DFT results

[HSE06 on r2SCAN geometries] InGaZnO₄ quenched into the amorphous state at 3 K ps⁻¹, Zn atom (with a share of the trapped electrons; neighbours O at 2.07, 2.12 and 2.16 Å; nearest metal Ga at 2.61 Å; 1.68 Å from the defect) at an O vacancy holding one H (charge -1; as H on metal; the missing O was bonded to 2 Ga and 1 Zn; nearest metals Ga at 1.6 Å, Zn at 1.7 Å, Ga at 2.1 Å, Ga at 3.1 Å and Zn at 3.5 Å) (remark: such values missed their lab check; a learned potential made the glass; it may ionize in a larger cell; metals trap two of the electrons, and in HSE06 such forms are almost never as stable as charge +1; the sign means little, as η is near 1): quadrupole coupling C_Q of ⁶⁷Zn = -17.1 MHz, field-gradient asymmetry η = 0.88
[a collision-limit estimate on r2SCAN-D4//PBE0-D3(BJ)] gas-phase reaction OsCp2 → OsCp + Cp (remark: not checked against measurements): log10 of an upper bound on the high-pressure rate constant in s⁻¹ (200 °C) = -46.7, log10 of an upper bound on the high-pressure rate constant in s⁻¹ (300 °C) = -34.7, log10 of an upper bound on the high-pressure rate constant in s⁻¹ (400 °C) = -26.3
[RPBE//rev-vdW-DF2] surface reaction SiH(ads) → H(ads) + Si(ads) on Ru(0001) (remark: not checked against measurements): reaction energy (each species adsorbed separately) = -0.11 eV
[DFT-PBEsol] HfSiO4 (I41/amd), H migration by the interstitial mechanism, path: the lowest for long-range travel along one line, charge +1 (remark: not checked against measurements): lowest principal value of the saddle's elastic dipole less the ground state's orientation average (positive if it expands the crystal) = -0.9 eV, middle principal value of the saddle's elastic dipole less the ground state's orientation average (positive if it expands the crystal) = -0.1 eV, highest principal value of the saddle's elastic dipole less the ground state's orientation average (positive if it expands the crystal) = 2.1 eV
[DFT-PBEsol] α-cristobalite SiO₂(101) surface with 4.9 single silanol groups per nm², band of the antisymmetric C-H stretch of CH3 bonded to N (the higher in wavenumber of 2 such; 3 modes per cell) at the reacting site before the step O-Hf(C5H5)(NMe2)2* → O-HfH(C5H5)(NMe2)* + MeN=CH2 (earlier: HfCp(NMe2)3 binds at O-H and loses NMe2 as HNMe2), 1.6 nm² cell (remark: not checked against measurements): infrared intensity (per cell, field normal to the surface) = 4.9 km/mol
[DFT-HSE06] rutile tin(IV) oxide, Hf atom occupying a Sn lattice site (remark: a further charge may be stable): only stable charge = 0.00 e
[DFT-r2SCAN] O interstitial near the amorphous SiO₂/amorphous InGaZnO₄ interface, 0.4 Å into the amorphous InGaZnO4 from interface 2, bonded to 1 O + 1 Si at charge +1, bonded to 1 Si + 1 Zn at charge -2 (remark: one site in one model; one charge is only metastable; the glass itself may hold the carrier; the defect moves or rebonds away from this site; the same calculation in HSE06 missed its lab check): transition level above valence band of amorphous InGaZnO4 (+1/0) = -0.10 eV
[ωB97M-V//PBE0-D3(BJ)] gaseous SnMe (remark: spin-orbit coupling is treated only roughly): ground-state spin multiplicity = 2
[ωB97M-V//ωB97X-D3(BJ)] Ir(PF₃)₄⁺ + H dissociation pathway of isolated IrH(PF₃)₄⁺ (remark: not checked against measurements): dissociation energy at 0 K = 2.35 eV
[scalar-relativistic r2SCAN] two-atom system of uncharged Be and Sr in free space, lowest electronic state found, the interaction energy over the bare nuclei's repulsion (remark: not checked against measurements): screening function (0.8 Å apart) = 0.0346, screening function (0.9 Å apart) = 0.0260, screening function (1 Å apart) = 0.0194, screening function (1.1 Å apart) = 0.0144, screening function (1.2 Å apart) = 0.0107, screening function (1.3 Å apart) = 0.00812
[B2GP-PLYP-D3(BJ)//ωB97X-D3(BJ)] dissociative (e,2e) reaction of gas-phase SnI₄ leading to neutral SnI₃ and the I⁺ ion (remark: not checked against measurements): thermochemical threshold energy at 0 K = 12.56 eV
[DFT-r2SCAN] amorphous In-Ga-Zn oxide (In:Ga:Zn = 2:1:1), Zn atom (bonded to 3 O; 2.55 Å from the defect) at interstitial H (charge -1; as a hydroxyl; nearest metals Ga at 2.4 Å, Zn at 2.5 Å, In at 2.6 Å, Zn at 2.7 Å and Ga at 3.1 Å) (remark: not checked against measurements; a learned potential made the glass; metals trap two of the electrons, and in HSE06 such forms are almost never as stable as charge +1; includes a lasting rearrangement of the glass; without the cell's charged background, about 0.2 eV higher per unit of positive charge; with the core hole its sign may differ): initial-state Zn 1s binding-energy shift (relative to its element's mean in the defect-free film) = 1.10 eV, initial-state Zn 1s binding-energy shift (relative to the same atom without the defect) = 0.68 eV
[DFT-r2SCAN] LuRuB₄ (Pbam, No. 55), r2SCAN structure, axes c < a < b: product ρλ of resistivity and mean free path (constant mean free path, along a) = 26.4 ×10⁻¹⁶ Ω m², product ρλ of resistivity and mean free path (constant mean free path, along b) = 29.1 ×10⁻¹⁶ Ω m², product ρλ of resistivity and mean free path (constant mean free path, along c) = 34.0 ×10⁻¹⁶ Ω m², product ρλ of resistivity and mean free path (constant mean free path, from the conductivity's mean over directions) = 29.5 ×10⁻¹⁶ Ω m²
[r2SCAN+rVV10] HCl adsorbed on bare anatase TiO2(001), coverage 0.78 per nm², intact (remark: the real surface's reconstruction is left out; at best metastable, as a reacted form is lower in r2SCAN+rVV10; a bond of the surface opens): deformation energy of the surface = 0.31 eV, deformation energy of the adsorbate = 0.00 eV, interaction energy of the deformed adsorbate and surface = -0.74 eV, nonlocal dispersion term of the adsorption energy = -0.09 eV, zero-point energy change on adsorption = 0.07 eV, highest harmonic wavenumber of the adsorbate = 2850 cm-1
[rev-vdW-DF2] bare Mo(110) surface, ordered monolayer of the thiol C11H24OS (R-SH → RS* + ½ H2, R = 11-hydroxyundecyl), 4.77 molecules per nm², 1 per cell: number of gauche bonds in the tails = 0 per cell, mean number of bonds to the surface = 3 per molecule, mean bond length from the molecule's S to the surface's Mo = 2.47 Å
[DFT-r2SCAN] Σ17 [1-10] symmetric tilt grain boundary on the (223) plane of rocksalt TiC (remark: a lower structure may exist): radius of the largest interstitial hole, to the nearest nucleus = 1.96 Å
[ωB97M-V//PBE0-D3(BJ)] gas-phase reaction MoMe6 + NH3 → MoMe5(NH2) + CH4 (remark: not checked against measurements): reaction enthalpy at 298 K = -80.0 kJ/mol, Gibbs energy of reaction at 298 K and 1 bar = -82 kJ/mol, Gibbs energy of reaction at 500 K and 1 bar = -83 kJ/mol, Gibbs energy of reaction at 700 K and 1 bar = -83 kJ/mol
[ωB97M-V//ωB97X-D3(BJ)] gaseous NbF4Cl, name: chlorotetrafluoroniobium: change in the cation's energy on relaxing from the neutral's geometry = -1.76 eV, change in the anion's energy on relaxing from the neutral's geometry = -0.69 eV
[r2SCAN+rVV10] Si(001)-2x1:Cl, reaction GeH2(g) + Cl* → GeH2Cl* (insertion in a surface bond) at a surface Ge atom next to Ge, 2.36 nm² cell (remark: not checked against measurements; a barrierless path may exist): activation barrier (from the adsorbed state) = 0.04 eV, transition-state energy (relative to the separated reactants) = -0.55 eV, reverse barrier = 1.80 eV, overall barrier (largest rise from any state to a later one) = 0.04 eV
[r2SCAN + a Boltzmann size-effect model] NiSi2 (Fm-3m), (110) top surface, current in that plane and perpendicular to [1-10], single crystal with fully diffuse surfaces (remark: not checked against measurements; its bulk resistivity comes from a calculation that missed its lab check): square-wire resistivity at 295 K (5 nm wide) = 29.8 μΩ cm, square-wire resistivity at 295 K (10 nm wide) = 21.4 μΩ cm, square-wire resistivity at 295 K (20 nm wide) = 16.6 μΩ cm
[HISS] monoclinic hafnium(IV) oxide, Se atom occupying an O lattice site, on the O site with 3 Hf neighbours at a mean 2.08 Å, net spin 1 μB at charge +3 and 0 μB at charge +2 (remark: it has rearranged away from the named sites; one charge is never the lowest (negative U); such values missed their lab check): emission width at 0 K (electron capture at charge +3) = 0.47 eV
[ωB97M-V//ωB97X-D3(BJ)] gas-phase ligand-exchange reaction Rh(CH₂CHCH₂)₃ + AlH(CH₃)₂ → RhH(CH₂CHCH₂)₂ + Al(CH₂CHCH₂)(CH₃)₂ (remark: not checked against measurements): reaction enthalpy at 298 K = 6.9 kJ/mol, Gibbs energy of reaction at 100 °C and 1 bar = -1.3 kJ/mol, Gibbs energy of reaction at 200 °C and 1 bar = -3.6 kJ/mol, Gibbs energy of reaction at 300 °C and 1 bar = -6.0 kJ/mol, Gibbs energy of reaction at 400 °C and 1 bar = -8.4 kJ/mol
[DFT (LDA)] wurtzite GaN with Sc on 50% of the cation sites, with the dopants filling whole columns along c, stress-free, Ga24Sc24N48 cell (remark: not checked against measurements): electromechanical coupling kt² = 22.2 %
[DFT-PBEsol] two layers of pseudomorphic Cu on Rh(111) (remark: the added element's arrangement is assumed): d-band centre of top-layer Cu relative to the Fermi level = -2.29 eV